1. (111)-oriented Si slab with each top Si atom singly terminated by Cl, one impact of a neutral 50 eV Ar atom, incident along the normal, aimed at a point 0.1 Å from the highest Si atom, on a line that passes 0.10 Å from Cl 2.1 Å above the top and 0.10 Å from Si at the top, slab at 0 K: r2SCAN molecular dynamics (remark: not checked against measurements; the slab is thin for this impact; one trajectory, not a mean) exit energy of the reflected Ar 1.21 eV, E$_{out}$/E$_{in}$ for reflected Ar 2.4 %, angle of reflection θ$_r$ of Ar relative to the normal 39 °, scattering angle of reflected Ar relative to the incident direction 141 °